Simulation summary

r2SCAN+rVV10 gives HgMgS2 (P-4m2) a ρ of 5.01 g/cm³, a decomposition energy ΔEd (compound minus competing phases) of 57 meV/atom and an atomization energy per atom of 3.09 eV per atom.